Simulation summary

## In-Ga-Zn oxide (amorphous, 1:4:1 metal atomic ratio), O atom (bonded to 3 In and 1 Ga; 3.11 Å from the defect) at interstitial H (charge -1; as H on metal; nearest metals In at 1.7 Å, Ga at 2.6 Å, In at 2.7 Å, Ga at 2.8 Å and Zn at 2.8 Å)
LAK on r²SCAN geometries results
remark: such values missed their lab check; a learned potential made the glass; usually not the lowest form at this charge
nuclear quadrupole coupling constant C_Q of ¹⁷O: -2.71 MHz

## am-In2O3, O atom (bonded to 4 In at 2.12 to 2.23 Å) (the higher in coupling of 2 such), defect-free, quenched sample 7
r²SCAN with semicore states results
remark: such values missed their lab check; a learned potential made the glass
nuclear quadrupole coupling constant C_Q of ¹⁷O: 2.22 MHz